{"formula": "C2 Cd1 Co1 O6", "sg": "R3̄, #148", "xc": "mBJ", "magnetization M [μB per atom]": 0.3}
{"formula": "Ni1 Pt2(0001) slab", "sg": "P3̄m1, #164", "case": "t_film = 12.9 Å", "xc": "GGA-PBE", "magnetization M [μB per atom]": 0.5}